First-principles data

crystal; symmetry; case; theory; remark; result
fluorite-type ScH2; Fm-3m; +3% biaxial strain in the (001) plane, other dimensions held; PET-OMAD-S (machine-learned potential); without LO-TO splitting; ω_max(Γ) 1133 cm⁻¹
NbS4W; -; 2D form; r²SCAN; -; electron work function 6.05 eV
As3B3GaSb; Pmm2; -; GGA-PBEsol; -; "ρ 5.557 g/cc; mean distance to the closest neighbouring atom 2.173 Å; lattice parameter a 3.590 Å; cell length b 3.597 Å; c-axis length 10.38 Å; average B-site bond length (4 nearest neighbors) 2.168 Å"
GeHgI4; -; 2D form; GGA-PBE; -; heat of formation -0.47 eV per atom
Fe5Mn8Ni3; P4/mmm; -; GGA-PBE; -; "lattice parameter a 5.705 Å; c-axis length 5.725 Å"
AlGaIn2O6; P-6m2; -; GGA-PBE; -; incompressibility 175 GPa
Ge5N8Sn; Pm; -; PET-MAD-S 1.6 (machine-learned potential); -; average volume per atom 13.0 A^3/atom
CoSi8Ti3; Pm-3m; -; SevenNet-l3i5 (machine-learned potential); -; "elastic stiffness c11 66.00 GPa; elastic stiffness c12 96.98 GPa; elastic stiffness c44 5.67 GPa"